{"formula": "Ba3Bi2Si3O12", "sg": "P-3", "xc": "HSEsol", "average volume per atom [Å3/atom]": 15.8}
{"formula": "Hf6O9N2", "sg": "P1, No. 1", "xc": "GGA-PBE", "average volume per atom [Å3/atom]": 12.5}
{"formula": "MgSr2O2Cl2", "sg": "P21/m, No. 11", "xc": "r²SCAN+rVV10", "average volume per atom [Å3/atom]": 19.0}
{"formula": "MnLiKSe2", "sg": "I-4m2, No. 119", "xc": "r²SCAN", "average volume per atom [Å3/atom]": 24.1}
{"formula": "double perovskite TaLuBa2O6", "xc": "HSE06", "average volume per atom [Å3/atom]": 14.7}
{"formula": "Y3NiPd2Tl3", "sg": "P-62m", "xc": "r²SCAN", "average volume per atom [Å3/atom]": 21.5}
{"formula": "Cs5AgAs2", "sg": "R-3m", "xc": "r²SCAN+rVV10", "average volume per atom [Å3/atom]": 39.1}
{"formula": "Sr2ScTaN4", "sg": "P2/m", "xc": "HSE06", "average volume per atom [Å3/atom]": 13.6}
{"formula": "AlPd4Ti4Mg", "sg": "P4/mmm, No. 123", "xc": "r²SCAN", "average volume per atom [Å3/atom]": 15.6}
{"formula": "B4SeS3", "sg": "Pm, No. 6", "xc": "r²SCAN+rVV10", "average volume per atom [Å3/atom]": 14.4}
{"formula": "KFe3SiO7", "sg": "P3", "xc": "r²SCAN", "average volume per atom [Å3/atom]": 12.5}
{"formula": "KTlAl2O4", "sg": "R-3", "xc": "r²SCAN", "average volume per atom [Å3/atom]": 14.6}
{"formula": "FeTiF8", "sg": "P-1", "xc": "r²SCAN+U+rVV10", "average volume per atom [Å3/atom]": 12.2}
{"formula": "Th2Ce3O10", "sg": "R-3m, No. 166", "xc": "r²SCAN", "average volume per atom [Å3/atom]": 13.9}
{"formula": "Be2(PO4)F", "sg": "C2/c", "xc": "r²SCAN", "average volume per atom [Å3/atom]": 11.5}
{"formula": "BiPd3KS2", "sg": "R-3m, No. 166", "xc": "r²SCAN", "average volume per atom [Å3/atom]": 22.3}
{"formula": "FeLaSb2", "sg": "P4/nmm, No. 129", "xc": "GGA-PBE", "average volume per atom [Å3/atom]": 25.1}
{"formula": "OsAc2LiO6", "sg": "P21/c, No. 14", "xc": "r²SCAN", "average volume per atom [Å3/atom]": 12.9}
{"formula": "PdNa2H4", "sg": "I4/mmm, No. 139", "xc": "r²SCAN", "average volume per atom [Å3/atom]": 12.9}
{"formula": "CaTi2Ga4", "sg": "I4/mmm", "xc": "GGA-PBE", "average volume per atom [Å3/atom]": 18.1}
{"formula": "Cs2RhOCl5", "sg": "Cmcm", "xc": "r²SCAN+rVV10", "average volume per atom [Å3/atom]": 27.3}
{"formula": "InAuPdGd", "sg": "R-3m, No. 166", "xc": "r²SCAN", "average volume per atom [Å3/atom]": 20.6}
{"formula": "Ba4AuPbBi", "sg": "I212121", "xc": "GGA-PBE", "average volume per atom [Å3/atom]": 42.6}
{"formula": "BiSb2I2", "sg": "C2/m, No. 12", "xc": "r²SCAN+rVV10", "average volume per atom [Å3/atom]": 38.4}
{"formula": "Cs2HgSnS4", "sg": "I-42m", "xc": "r²SCAN+rVV10", "average volume per atom [Å3/atom]": 29.9}
{"formula": "Ru3Ca2B5", "sg": "C2, No. 5", "xc": "GGA-PBE", "average volume per atom [Å3/atom]": 13.9}
{"formula": "GaIn4AuNi2", "sg": "R-3m, No. 166", "xc": "r²SCAN", "average volume per atom [Å3/atom]": 18.8}
{"formula": "OsTiSrKO6", "sg": "Fddd, No. 70", "xc": "r²SCAN+U", "average volume per atom [Å3/atom]": 12.0}
{"formula": "Rh4Y4Si7", "sg": "Pmma, No. 51", "xc": "r²SCAN", "average volume per atom [Å3/atom]": 18.0}
{"formula": "ZrLu2O3F4", "sg": "Aem2, No. 39", "xc": "r²SCAN", "average volume per atom [Å3/atom]": 11.5}
{"formula": "Tl2CuF4", "sg": "C2/m", "xc": "r²SCAN", "average volume per atom [Å3/atom]": 16.8}
{"formula": "Li2MnFeO4", "sg": "P-421m", "xc": "r²SCAN+U", "average volume per atom [Å3/atom]": 9.1}